PET-OMAD-S (machine-learned potential) gives the (110) surface of tetragonal LaScZn2 [P4/mmm] (9.7 Å thick) a surface formation energy of 0.9 J m-2.